Calculated properties

Mo3Si in Pm-3n, phosphorus at an interstitial site, other low-energy P position, 1 Si + 5 Mo coordination, distance to nearest ideal Si site 1.42 Å; r2SCAN meta-GGA; d_min(P-Si) 2.07 Å; d_min(P-Mo) 2.16 Å